Simulation summary

wurtzite GaN (P63mc), F on N's site next to Zn on Ga's site, charge 0, spin 1/2, about C1 symmetry, nucleus: Zn with 3 N at 1.96 to 1.98 Å and 1 F at 2.20 Å, part of the defect, 3.43 Å from the atom with the most spin; HSE06 (remark: this charge is never the stable one; the isotropic part lacks core polarization); isotropic ⁶⁷Zn hyperfine coupling a 2.49 MHz; axial ⁶⁷Zn hyperfine coupling b (A∥ = a + 2b) 1.33 MHz
wurtzite zinc monoxide (No. 186), substitutional Pb on the Zn site, charge +1, spin 1/2, about C3v symmetry, nucleus: Zn with 4 O at 1.96 to 2.02 Å, 5.19 Å from the atom with the most spin; PBEsol on HSE06 geometries (remark: the isotropic part lacks core polarization); isotropic ⁶⁷Zn hyperfine coupling a 1.12 MHz; axial ⁶⁷Zn hyperfine coupling b (A∥ = a + 2b) 0.29 MHz
alpha-aluminum(III) oxide, substitutional Ge on the Al site neighboring substitutional Zn on the Al site, charge -1, spin 1/2, about C3 symmetry, nucleus: Zn with 6 O at 1.93 to 2.22 Å, part of the defect, 2.8 Å from the atom with the most spin; r²SCAN on HSE06 geometries (remark: this charge is never the stable one; the isotropic part lacks core polarization); isotropic ⁶⁷Zn hyperfine coupling a -1.14 MHz; axial ⁶⁷Zn hyperfine coupling b (A∥ = a + 2b) 0.09 MHz
InGaZnO4 (P2/m), vacancy of O, Ga and Zn ordered in rows, charge +1, spin 1/2, on the O site with 3 In and 1 Zn at a mean 2.12 Å, about Cs symmetry, nucleus: Zn with 4 O at 1.92 to 2.15 Å, 3.78 Å from the atom with the most spin; DD-PBE0 on HSE06 geometries (remark: this charge is never the stable one; the isotropic part lacks core polarization); isotropic ⁶⁷Zn hyperfine coupling a 12.4 MHz; axial ⁶⁷Zn hyperfine coupling b (A∥ = a + 2b) 2.21 MHz
wurtzite AlN (P63mc), Mg on Al's site next to Zn on Al's site, charge +1, spin 3/2, about C1 symmetry, nucleus: Zn with 4 N at 1.92 to 2.07 Å, part of the defect, 4.92 Å from the atom with the most spin; DD-PBE0 on HSE06 geometries (remark: the ground state is unsure; the isotropic part lacks core polarization); isotropic ⁶⁷Zn hyperfine coupling a -44.3 MHz; axial ⁶⁷Zn hyperfine coupling b (A∥ = a + 2b) -2.19 MHz